Calculated properties

Formula; System; Theory; Remark; Result
β-Si₃N₄(0001) with 6.0 OH/nm² and 6.0 NH/nm²; reaction O-H* + Ru(C6H6)(chd) → O-Ru(C6H6)(chd·H)* (Ru(C6H6)(chd) = (benzene)(1,3-cyclohexadiene)ruthenium), 1.50 nm² surface unit cell; r2SCAN+rVV10; the slab has a lower form; "length of the new H-C bond in the product 1.09 Å; length of the new Ru-O bond in the product 2.35 Å"
OH/4H-SiC(0001) (one OH on every first-layer Si); reaction O-H* + Ru(dmbd)(CO)3 → O-Ru(CO)3(dmbd·H)* (Ru(dmbd)(CO)3 = tricarbonyl(2,3-dimethylbutadiene)ruthenium), 0.98 nm² surface unit cell; r2SCAN+rVV10; on the hexagonally stacked one of this polytype's two terraces; "length of the new H-C bond in the product 1.12 Å; length of the new Ru-O bond in the product 2.13 Å"
monoclinic ZrO₂(-111), hydroxylated (4.5 bridging OH per nm²); reaction O-H* + Ru(C6H6)(chd) → O-Ru(C6H6)(chd·H)* (Ru(C6H6)(chd) = (benzene)(1,3-cyclohexadiene)ruthenium), 1.33 nm² surface unit cell; r2SCAN+rVV10; -; "length of the new H-C bond in the product 1.09 Å; length of the new Ru-O bond in the product 2.29 Å"
NH₂/H-terminated Si(100)-(2×1) (one of each per dimer, all NH₂ on the same side of the dimer row); reaction N-H* + Ru(tmm)(CO)3 → N-Ru(CO)3(tmm·H)* (Ru(tmm)(CO)3 = tricarbonyl(trimethylenemethane)ruthenium), 1.18 nm² surface unit cell; r2SCAN+rVV10; -; "length of the new H-C bond in the product 1.09 Å; length of the new Ru-N bond in the product 2.12 Å"
amorphous InGaZnO4 with 6.9 OH per nm²; reaction O-H* + Ru(PhEt)(Et-chd) → O-Ru(PhEt)(Et-chd·H)* (Ru(PhEt)(Et-chd) = (1-ethyl-1,4-cyclohexadiene)(ethylbenzene)ruthenium), 1.16 nm² cell; r2SCAN+rVV10; "one patch of a glass that a learned potential made; the slab has a lower form"; "length of the new H-C bond in the product 1.09 Å; length of the new Ru-O bond in the product 2.12 Å"
(0001) facet of hexagonal La₂O₃ bearing 10.0 hydroxyl (OH) groups per square nanometer; reaction O-H* + Ru(dmbd)(CO)3 → O-Ru(CO)3(dmbd·H)* (Ru(dmbd)(CO)3 = tricarbonyl(2,3-dimethylbutadiene)ruthenium), 1.20 nm² surface unit cell; r2SCAN+rVV10; "other bonds change too; the slab has a lower form; the surface has many forms, and lower ones may exist"; "length of the new H-C bond in the product 1.11 Å; length of the new Ru-O bond in the product 1.97 Å"
Si₀.₅Ge₀.₅(100) carrying OH on the Si and H on the Ge of each dimer, alternately on either side of the row; reaction Ge-H* + Ru(tmm)(CO)3 → Ge-Ru(CO)3(tmm·H)* (Ru(tmm)(CO)3 = tricarbonyl(trimethylenemethane)ruthenium), 1.22 nm² surface unit cell; r2SCAN+rVV10; one random arrangement of the alloy; "length of the new H-C bond in the product 1.09 Å; length of the new Ru-Ge bond in the product 2.72 Å"
SiOCH model surface of methylated a-SiO₂ (2.8 Si-CH₃/nm², 1.4 OH/nm²); reaction O-H* + Ir(MeCp)(chd) → O-Ir(MeCp)(chd·H)* (Ir(MeCp)(chd) = (1,3-cyclohexadiene)(methylcyclopentadienyl)iridium), 1.45 nm² surface unit cell; r2SCAN+rVV10; "one patch of a glass that a learned potential made; the slab may have a lower form"; "length of the new H-C bond in the product 1.09 Å; length of the new Ir-O bond in the product 2.06 Å"
a-Si₂N₂O (NH₂: 1.7 nm⁻², OH: 3.4 nm⁻², NH: 3.4 nm⁻²); reaction N-H* + Ru(dmbd)(CO)3 → N-Ru(CO)3(dmbd·H)* (Ru(dmbd)(CO)3 = tricarbonyl(2,3-dimethylbutadiene)ruthenium), 1.18 nm² surface unit cell; r2SCAN+rVV10; "its edge-sharing tetrahedra may be unusually reactive; one patch of a glass that a learned potential made; the slab has a lower form"; "length of the new H-C bond in the product 1.11 Å; length of the new Ru-N bond in the product 2.04 Å"
amorphous HfO₂ surface with an OH density of 6.7 nm⁻²; reaction O-H* + Mo(PhEt)2 → O-Mo(PhEt)(PhEt·H)* (Mo(PhEt)2 = bis(ethylbenzene)molybdenum), 1.19 nm² surface unit cell; r2SCAN+rVV10; one patch of a glass that a learned potential made; "length of the new H-C bond in the product 1.09 Å; length of the new Mo-O bond in the product 2.17 Å"
TiN(111) terminated by a full O overlayer where the next N plane would sit, with one H per three O; reaction O-H* + Ru(cymene)(chd) → O-Ru(cymene)(chd·H)* (Ru(cymene)(chd) = (1,3-cyclohexadiene)(p-cymene)ruthenium), 0.93 nm² surface unit cell; r2SCAN+rVV10; -; "length of the new H-C bond in the product 1.09 Å; length of the new Ru-O bond in the product 2.34 Å"